First-principles data

According to r2SCAN+U+rVV10, C2H8N2O7V2Zn2 in P21 has a shear modulus G of 21.7 GPa, a Young's modulus E of 56.6 GPa, a transverse contraction ratio of 0.30, a mass per unit volume of 3.00 g/cm3, a bulk modulus −V(∂P/∂V) of 45.2 GPa and an elastic anisotropy index Aᵁ of 0.79.
According to r²SCAN, Y6As2P3Te in C2/m has an ε2 at 0.5 eV excluding the intraband (Drude) term of 1.7, an ε2 at 0.75 eV excluding the intraband (Drude) term of 0.46, an ε2 at 1 eV excluding the intraband (Drude) term of 0.27, an ε2 at 1.25 eV excluding the intraband (Drude) term of 0.37, an ε2 at 1.5 eV excluding the intraband (Drude) term of 2.3 and an ε2 at 2 eV excluding the intraband (Drude) term of 7.7.
According to r²SCAN, Rb2UOs3O12 in C2 has a mean Bader basin volume V_Bader of Rb of 29.3 Å3, a mean Bader basin volume V_Bader of U of 14.3 Å3, a mean Bader basin volume V_Bader of Os of 10.4 Å3 and a mean Bader basin volume V_Bader of O of 14.4 Å3.
According to r²SCAN, HfCo4Al8 in I4/mmm has a Drude plasma energy ħΩ_p of 3.18 eV, an rms Fermi velocity ⟨v_F²⟩^(1/2) of 3.19 ×10⁵ m/s, an electrical resistivity times electron MFP of 17.0 ×10⁻¹⁶ Ω m², a ħω_p,min of 2.98 eV, a largest principal value of ωp of 3.28 eV and a resistivity–mean free path product along the best axis of 16.4 ×10⁻¹⁶ Ω m².
At the HSE level, K3AcU2Te6 in C2/m shows a theoretical smallest direct gap of 1.29 eV.
According to r²SCAN, half-Heusler TiNiGe has an E_hull of 0.0 meV/atom, an energy of cohesion of 5.15 eV per atom and a mass per unit volume of 6.71 g/cm3. Experimentally, TiNiGe (NiTiSi type, Pnma) has a density of 7.11 g/cm³ (293 K, X-ray density, X-ray diffraction).
According to HSE, Na2CoPd2O6 in C2/m has a theoretical smallest direct gap of 2.20 eV.
At the r2SCAN+U level, HfMoO4 in C2/m shows an electric field gradient Vzz at Hf of 16.6 ×10²¹ V/m², an EFG asymmetry parameter η at the Hf site of 0.59, an absolute value of eQV_zz/h at the hafnium nucleus of 1356 MHz, a max. NQR freq. (Hf) of 280 MHz, an electric field gradient Vzz at Mo of -9.78 ×10²¹ V/m² and an EFG asymmetry parameter η at the Mo site of 0.29.
According to r2SCAN+U+rVV10, K3NaVCl6 in R-3c has an E_f of -2.07 eV per atom.
At the r2SCAN+rVV10 level, CsAgPmCl5 in C2/c shows a CBM effective mass of 0.75 m0.
According to r2SCAN shifted to the HSE06 gap, CuHgPu2O8 in Pm has a theoretical optical absorption onset relative to Eg of 0.00 eV, a direct-transition absorption onset at α = 10 × 10⁴ cm⁻¹ of 2.61 eV, an α_direct at λ = 589 nm of 0.00 per μm and a theoretical maximum power conversion efficiency of a 0.5 μm thick solar cell from direct absorption of 14.2 %.
According to r2SCAN+rVV10, PbH2F6 in C2/c has an electron effective mass for density of states calculations of 0.76 m0, a CB effective density of states at room temperature of 1.6e+19 per cm³, an E_CB2 − E_CB1 of 1.56 eV, an effective mass of holes of 12 m0, a DOS effective mass m*_DOS (holes) of 14 m0 and an effective density of states in the valence band at room temperature of 1.3e+21 per cm³.
At the r²SCAN level, SrFeOSe in Pnma shows a mean Bader effective charge QB of Sr of 1.55 e, a mean Bader effective charge QB of Fe of 1.13 e, a mean Bader effective charge QB of O of -1.36 e and a mean Bader effective charge QB of Se of -1.32 e.
According to r2SCAN+rVV10, LiAsF6·3H2O in P63mc has a hole effective mass along the c axis of 1.2 m0.
At the r²SCAN level, SrPdGa4 in Cmcm shows a density of electronic states at εF of 0.33 per eV per atom.
At the r²SCAN level, BaSeO3 in Pnma shows a band-gap shift per unit pressure of -18.1 meV/GPa, a theoretical band-gap deformation potential dE_g/d ln V of 0.88 eV, a theoretical slope of the minimum direct gap vs. ln(V/V0) of 0.82 eV and a bulk modulus −V(∂P/∂V) of 48.3 GPa.
According to r2SCAN+rVV10, C12H24MnN10O10 in P-1 has an E_f of -0.52 eV per atom.
According to r²SCAN, VCr3Al2C2 in P3m1 has a bulk modulus K of 158 GPa.
At the r²SCAN level, Pt2ZnAl in I4/mmm shows a perceptual lightness L* of 76, an a* (CIELAB colour) of 7, a CIELAB b* of 8 and a C* of 11.
At the r2SCAN+U level, Sr2GaWO6 in P21/c shows an electron effective mass along b of 1.1 m0 and an effective mass of electrons along the crystallographic a axis of 1.3 m0.
At the r²SCAN level, La2Co2Zn15 in R-3m shows an E_f of -0.23 eV per atom.
According to r2SCAN+rVV10, Cs2NaGdP2 in Ibam has a T_ord (mean field) of 10 K, an asymptotic Curie temperature of 10 K and an energy width of the spin-wave spectrum of 1.5 meV.
According to r2SCAN+rVV10, CsKHg2Sb2 in P-3m1 has a density of electronic states at εF of 0.029 per eV per atom.
At the r²SCAN level, Rb2MnMoN4 in C2 shows a ρλ product along the least favorable axis of 219 ×10⁻¹⁶ Ω m² and a current spin polarization of 82 %.
At the r²SCAN level, AgHgPS3 in Cc shows a CBM effective mass of 0.55 m0.
At the r²SCAN level, the 99Ru Mössbauer spectrum of MoRu3Ga2 in P4/mmm shows an average isomer shift relative to Ru metal of -0.38 mm/s.
According to r²SCAN, Ca3Cu2Zn7 in R-3m has a C11 of 104 GPa, a C12 of 47.5 GPa, a C13 of 41.0 GPa, a C33 of 127 GPa, a C44 of 32.3 GPa and a C14 of -1.6 GPa.
According to r²SCAN, SrCo2AsP in I4mm has a mean Bader effective charge QB of Sr of 1.42 e, a mean Bader effective charge QB of Co of 0.09 e, a mean Bader effective charge QB of As of -0.77 e and a mean Bader effective charge QB of P of -0.83 e.
According to r²SCAN, Zr2Rh5As in Pbam has an ε2 at 0.5 eV excluding the intraband (Drude) term of 57, an ε2 at 0.75 eV excluding the intraband (Drude) term of 38, an ε2 at 1 eV excluding the intraband (Drude) term of 30, an ε2 at 1.25 eV excluding the intraband (Drude) term of 34, an ε2 at 1.5 eV excluding the intraband (Drude) term of 31 and an ε2 at 2 eV excluding the intraband (Drude) term of 28.
According to r²SCAN, Au2AgIn in Pmmn has an ε2 at 0.5 eV excluding the intraband (Drude) term of 74, an ε2 at 0.75 eV excluding the intraband (Drude) term of 28, an ε2 at 1 eV excluding the intraband (Drude) term of 18, an ε2 at 1.25 eV excluding the intraband (Drude) term of 15, an ε2 at 1.5 eV excluding the intraband (Drude) term of 12 and an ε2 at 2 eV excluding the intraband (Drude) term of 12.
According to r2SCAN+SOC, MnInMoF6 in P-31c has a magneto-crystalline anisotropy energy density K_MCA of 0.63 MJ/m³, a MAE of 0.31 meV per magnetic atom, a magnetic anisotropy field HK of 2.7 T, a magnetic hardness parameter κ of 1.52, an upper bound on (BH)_max of 68 kJ/m³ and a spin-only magnetisation of 0.58 T.
At the r²SCAN level, ScMgZn in P-62m shows an absorption cross section per unit volume of a small sphere in water from 400 to 700 nm of 26 μm²/μm³ and an absorption cross section per unit volume of a small sphere in water from 700 to 1350 nm of 4.4 μm²/μm³.